indium gallium zinc oxide (space group No. 10), Al incorporated on the Ga sublattice next to a Zn-site vacancy, ordered cations, spin moment of 0 μB in the 0 charge state and 1 μB in the -1 charge state, with the 0 state in a metastable geometry; HSE06 (remark: one charge is never the lowest (negative U); may be a broken-symmetry spin state); generalised configuration coordinate offset ΔQ between the 0 and -1 charge states 4.96 amu^½ Å; largest single-atom relaxation between charge states 0 and -1 0.28 Å
beta-gallia, Ca incorporated on the Ga sublattice next to an O-site vacancy, charge +1, on the Ga site with 4 O at 1.84 to 1.87 Å, the O site with 3 Ga at 1.84 to 1.94 Å and the Ga site with 6 O at 1.94 to 2.07 Å, atom: Ca with 5 O at 2.15 to 2.40 Å, part of the defect; HSE06 ΔSCF on r2SCAN geometries (remark: such values missed their lab check, which had only other elements); Ca 2p core-level binding energy shift relative to substitutional Ca on the Ga site in charge state -1 1.87 eV
orthorhombic antipolar HfO2 (space group No. 61, Pbca) containing uncompensated oxygen vacancies on 3.12% of the O sublattice, coherent with the polar phase's (001) plane at +2% biaxial strain, in its own energetically preferred orientation, Hf32O62 simulation cell; LDA (remark: not checked against measurements); energy relative to the polar orthorhombic Pca2_1 film -25.2 meV per formula unit
cubic scandium(III) oxide (space group No. 206), Sc-site vacancy next to interstitial H, charge 0, C1 symmetry, local vibrational mode: the highest of 4, mainly a stretch of O-H; r²SCAN (remark: rough, as the stretch pulls hard on its neighbours); Δω_harm (H→D at the defect) -938.2 1/cm; H/D wavenumber ratio in the harmonic approximation on deuteration of the defect 1.373; harmonic wavenumber shift Δν for ¹⁸O-for-¹⁶O substitution at one oxygen atom 0.98 Å from the defect's hydrogen -11.4 1/cm